LiCo₅ in P4/mmm
functional: PET-OMat-S (machine-learned potential)
remark: without LO-TO splitting
highest phonon wavenumber at q = 0 (without LO–TO splitting): 388 cm-1

InAsS in P2₁/m, uniaxially strained by +2.4% along [100]
functional: r2SCAN meta-GGA
lowest optical phonon frequency at Γ (imaginary shown as negative): 35.88 cm-1

ZnCd₂MgSe₄ in R3m
functional: MACE-MPA-0 (machine-learned potential)
single-crystal elastic constant C44: 13.36 GPa
Poisson's ratio from the Hill-averaged bulk and shear moduli: 0.341
speed of sound (longitudinal, polycrystalline): 3.729 km s⁻¹
transverse sound velocity vt of the polycrystalline aggregate: 1.834 km s⁻¹
ΘD (elastic): 202.5 K

YInSe2 in R-3m
functional: DFT (PBEsol)
remark: doubtful
electron effective mass m*: 0.60 m₀

Al₂Co₂LaB in P4/mmm
functional: AM05
net magnetization: 0.20 μB per atom

VNb₂HfC₄ in P4/mmm
functional: HISS
calculated E_gap: 0.00 eV

BiSbAlS₄Br in Cm, (001) biaxial strain, ε = -1.6%
functional: rVV10
mean atomic volume: 23.9 Å^3/atom

PbGe₃Si in Imm2, under uniaxial strain of +3% in the [010] direction, other dimensions fixed
functional: PET-MAD-S 1.6 (machine-learned potential)
lowest optical phonon frequency at Γ (imaginary shown as negative): 34.51 cm-1

GaAlN2 in P4/mmm, -2% biaxial strain in the (100) plane
functional: HSE06 hybrid DFT
calculated Eg^dir: 3.665 eV

BaLaO in P4/nmm
functional: DFT (PBEsol)
remark: doubtful: it relaxed to a cell whose proportions differ from the given one's by over 8%
single-crystal elastic constant C33: 13.98 GPa
single-crystal elastic constant C44: 5.36 GPa
Poisson's ratio from the Hill-averaged bulk and shear moduli: 0.214
speed of sound (longitudinal, polycrystalline): 2.540 km s⁻¹
transverse sound velocity vt of the polycrystalline aggregate: 1.532 km s⁻¹
ΘD (elastic): 151.9 K

Be₈SeO₇ in P3m1
functional: HSE06 hybrid DFT
remark: doubtful: it includes the strain energy of another functional's geometry
mixing enthalpy with respect to P63mc BeO and P63mc BeSe: 260.4 meV per atom

PdZr₂Hf in P4/mmm
functional: DFT-LDA
density of states N(E) averaged over approximately EF ± 0.2 eV: 0.783 states/eV per atom

HgSc2SeTe3 in P1, on the lattice of HgAl2SeTe3
functional: HSE06 hybrid DFT
remark: without LO-TO splitting
highest phonon wavenumber at q = 0 (without LO–TO splitting): 294 cm-1

SnScMg₂ in P4/mmm, (001) biaxial strain, ε = -1.2%
functional: vdW-DF-cx
mean atomic volume: 21.0 Å^3/atom

Zr₆Si₂P in P-62m, constrained to the Zr₆Al₂P lattice
functional: r2SCAN+D3(BJ)
density of states N(E) averaged over approximately EF ± 0.2 eV: 0.352 states/eV per atom

PbCuSr in I4₁md
functional: DFT (PBEsol)
remark: without LO-TO splitting
highest phonon wavenumber at q = 0 (without LO–TO splitting): 174 cm-1

CdSr₂O₃ in Imm2
functional: r2SCAN meta-GGA
calculated Eg^dir: 2.319 eV

InZnY₁₀ in I4/mmm
functional: DFT-LDA
E_form: -0.15 eV per atom

WTa₂SiC₄ in P3m1, (0001) plane strained biaxially by +1.6%, remaining dimensions unchanged
functional: HSE06 hybrid DFT
calculated E_gap: 0.00 eV

Ga₄P₃As in P3m1
functional: DFT (PBEsol)
mean atomic volume: 20.7 Å^3/atom

WBi₆O₁₂ in R-3, under +1.5% shear between [1-100] and [11-20]
functional: DFT (PBEsol)
total energy per atom referenced to zero strain: 0.330 meV per atom
tangential stress: 0.466 GPa

Zn₃MgGe₂O₈ in R-3m
functional: SevenNet-l3i5 (machine-learned potential)
Voigt–Reuss–Hill shear modulus: 67.57 GPa
isotropic Young's modulus in the Voigt–Reuss–Hill (VRH) scheme: 178.2 GPa
frequency of the highest optical mode at Γ in the computed cell: 693.5 cm-1
mixing enthalpy with respect to Fd-3m Mg₂GeO₄ and Fd-3m Zn₂GeO₄: -1.081 meV per atom
Poisson's ratio from the Hill-averaged bulk and shear moduli: 0.319
speed of sound (longitudinal, polycrystalline): 6.817 km s⁻¹

SiSTe in R-3m, +0.75% biaxial strain in the (0001) plane
functional: r2SCAN+D3(BJ)
a-axis lattice constant: 3.540 Å
c-axis lattice parameter: 37.83 Å
ρ: 4.558 g/cm3
⟨dNN⟩: 2.481 Å
minimum distance from Si to its nearest neighbors: 2.391 Å
d_max from Si to its first coordination shell: 2.391 Å

CdZnMgS₃ in P1
functional: r2SCAN meta-GGA
transverse sound velocity vt of the polycrystalline aggregate: 2.510 km s⁻¹
ΘD (elastic): 297.7 K